Calculated properties

| Compound | Symmetry | Functional | Remark | Highest Γ-point phonon frequency including LO-TO splitting [1/cm] |
|---|---|---|---|---|
| CrBr3 | R-3 | r2SCAN+D3 | D3 may have made this false; with HSE06's ε∞ | 314 |